Simulation summary

With HISS, we obtain for a singly coordinated O with a dangling bond, bonded to one Si, near the SiO2/Si(001) interface, interface model 4 (7.4 Å deep in a-SiO2, measured from interface 1) (remark: one site in one model; shallow levels aren't counted) a preferred charge state for a Fermi level at the Si valence-band edge of 0.00 e and a defect charge state with the Fermi level at the Si conduction band edge of -1 e.